DFT results

Formula & System & Functional & Remark & Result \\
\hline
amorphous InGaZn4O7 with an amorphous Al2O3 overlayer & O vacancy with 2 N in place of 2 O beside it (charge +5; spin moment 1 μB; 0.9 Å into the amorphous Al2O3 from the interface; nearest its centre are N at 0.3 Å, N at 1.1 Å and Zn at 2.2 Å) in a stack & PBEsol on HSE06 geometries & atoms' shifts narrowly missed their lab check; one small model of the interface; includes a wider rearrangement of the stack; atoms move off their sites & defect-induced Zn 2p BE shift in the initial-state approximation (one atom, 3.0 Å from the defect center) 1.68 eV; initial-state ΔBE(O 1s) due to the defect (avg. of 2 atoms, 3.1 Å from defect center) 1.77 eV; defect-induced O 1s BE shift without final-state effects (one atom 3.3 Å from the defect center, 3rd highest signed value of the 3 site types there) 0.93 eV; defect-induced O 1s BE shift without final-state effects (one atom 3.3 Å from the defect center, 2nd highest signed value of the 3 site types there) 1.05 eV; defect-induced ΔE_B(O 1s) (initial state, one atom 3.3 Å from the defect center, highest of 3 distinct values there) 2.33 eV; defect-induced Al 2p BE shift in the initial-state approximation (one atom, 3.4 Å from the defect center) 1.44 eV \\
amorphous InGaZn4O7 with an amorphous HfO2 overlayer & O vacancy (charge 0; 5.5 Å into the amorphous InGaZn4O7 from the interface; nearest its centre are Zn at 1.8 Å, Zn at 1.8 Å and In at 1.9 Å) in a stack & PBEsol on HSE06 geometries & atoms' shifts narrowly missed their lab check; one small model of the interface & initial-state ΔBE(Zn 2p) due to the defect (avg. of 2 atoms, 1.8 Å from defect center) 0.71 eV; defect-induced In 3d BE shift in the initial-state approximation (one atom, 1.9 Å from the defect center) 0.34 eV; defect-induced Zn 2p BE shift in the initial-state approximation (one atom, 2.8 Å from the defect center) 0.20 eV; defect-induced O 1s BE shift in the initial-state approximation (one atom, 2.9 Å from the defect center) 0.12 eV; initial-state ΔBE(O 1s) due to the defect (avg. of 2 atoms, 3.0 Å from defect center) 0.06 eV; defect-induced O 1s BE shift in the initial-state approximation (one atom, 3.2 Å from the defect center) 0.03 eV \\